[r2SCAN meta-GGA] InAl4BSb6 (space group P3m1): lowest optical phonon at the zone centre (negative if imaginary) = 29.28 cm⁻¹
[DFT-LDA] cubic Sr2IrNiO6: largest spin moment on one atom = 1.663 μB
[PET-OMat-S (machine-learned potential)] ordered SmAgZn0.5Hg0.5Ga2 (space group C222): bulk modulus = 73 GPa
[HISS] SrZnSi (space group P63/mmc) (remark: without LO-TO splitting): highest zone-center phonon frequency = 302 cm-1
[r2SCAN meta-GGA] La6AsP3Se2 (space group C2), (100) biaxial strain, ε = +0.8%: lowest optical phonon at the zone centre (negative if imaginary) = 91.10 cm⁻¹
[GGA-PBEsol] Ga4Al2BAs7 (space group R3m): shear modulus (Hill average) = 43.39 GPa, Young's modulus (Hill average) = 109.1 GPa, elastic constant C11 = 134.5 GPa, elastic constant C12 = 46.93 GPa, elastic constant C13 = 37.70 GPa, elastic constant C33 = 160.3 GPa
[AM05] ScHfPtZn (space group P4mm) (remark: doubtful): density of states within about 0.2 eV of the Fermi level = 0.527 states/eV per atom, mean Fermi velocity = 3.801 10⁵ m/s
[LC-ωPBE] NaSnBr3 (space group Cmc21), +1.5% (010) biaxial strain, out-of-plane dimension fixed: computed band gap = 7.39 eV
[HSE03] ZrPtNi4 (space group F-43m), at 2.5 GPa: lowest optical phonon at the zone centre (negative if imaginary) = 128.3 cm⁻¹
[DFT-LDA] SrLa2Se4 (space group Fd-3m) (remark: doubtful: it includes the strain energy of another functional's geometry): formation energy = -1.88 eV/atom
[optB88-vdW] SnS2 (space group R-3m), +4.5% uniaxial strain along [1-100]: volume = 23.8 Å³/atom
[r2SCAN meta-GGA] Nb3Ir5 (space group Amm2): volume = 15.4 Å³/atom